Computed values

monoclinic V2NaO4 (space group C2/c, #15); r²SCAN; spin moment per V atom 1.15 μ_B
monoclinic VLaI5O16 (space group P21/c, #14); r²SCAN; spin moment per V atom 0.70 μ_B
Magnéli phase V5O9; B3LYP; spin moment per V atom 1.53 μ_B
CdI2-type VCl2 (space group P-3m1); LDA; spin moment per V atom 1.84 μ_B
A15 SnV3; r²SCAN; spin moment per V atom 1.53 μ_B
orthorhombic Au2V (space group Cmcm, #63); SCAN; spin moment per V atom 2.08 μ_B
calcite-type VBO3; LDA; spin moment per V atom 1.52 μ_B
tetragonal SnVRh2 (space group I4/mmm, #139); revPBE; spin moment per V atom 1.29 μ_B